{"formula": "Hf2AlB6", "sg": "P6/mmm", "case": "(10-10) surface, 9.2 Å film", "xc": "DFT-HSE06", "remark": "doubtful: it includes the strain energy of another functional's geometry", "surface energy γ [J m⁻²]": 3.54}
{"formula": "Nb5W4Mo", "sg": "P4/mmm", "case": "(110) surface, 9.1 Å film", "xc": "DFT-r2SCAN", "remark": "doubtful", "DOS near EF (about ±0.2 eV) [states/eV per atom]": 0.755}
{"formula": "Cs2GeAs2", "sg": "Ibam, #72", "case": "neutral cesium-site vacancy (VCs), 30-atom cell", "xc": "DFT-HSE06", "remark": "doubtful: the moment doesn't fit the electron count, so bands are partly filled on this k-mesh", "computed largest spacing between adjacent energy levels near the Fermi level [eV]": 1.464, "computed energy separation between the highest filled and lowest empty states [eV]": 0.000, "M_tot per cell [Bohr magnetons]": 0.500, "largest on-site spin moment [Bohr magnetons]": 0.083}
{"formula": "ordered Sc2S0.5Te2.5", "sg": "P-1, #2", "case": "selenium on the tellurium site (SeTe) (site 1 of 3), 1 in 15", "xc": "DFT-PBEsol", "substitution energy E_sub [eV]": -0.69}
{"formula": "Ge2Mg2Se3Te", "sg": "Cm, #8", "xc": "DFT-HSE06", "cell volume per atom [Å^3/atom]": 23.2}
{"formula": "KLiS", "sg": "P63/mmc, #194", "xc": "DFT-r2SCAN", "cell volume per atom [Å^3/atom]": 22.7}
{"formula": "RuCo6", "sg": "R-3", "case": "(10-11) surface, 8.3 Å film", "xc": "DFT-PBEsol", "E_vac − EF [eV]": 4.50}
{"formula": "Li2IrBr6", "sg": "P-31m, #162", "xc": "LAK", "computed E_gap [eV]": 0.00}
{"formula": "TiRuIrSn", "sg": "I-4m2, #119", "case": "bismuth on the tin site (BiSn), 1 in 8", "xc": "DFT-PBEsol", "DOS near EF (about ±0.4 eV) [states/eV per atom]": 0.382}
{"formula": "Nb5B2P", "sg": "I4/mcm, #140", "xc": "DFT-r2SCAN", "formation energy from the elements [eV/atom]": -0.86}
{"formula": "Pd3NiSe4", "sg": "P42/m, #84", "case": "neutral selenium-site vacancy (VSe), 32-atom cell", "xc": "DFT-r2SCAN", "remark": "doubtful: the average over energy may be far from the value at the Fermi level itself, and can even change the other way", "DOS near EF (about ±0.4 eV) [states/eV per atom]": 0.308}
{"formula": "La6SbBi5", "sg": "C2/m, #12", "case": "(010) surface plane, 6.9 Å film", "xc": "r2SCAN+D4", "remark": "doubtful", "DOS near EF (about ±0.2 eV) [states/eV per atom]": 0.444}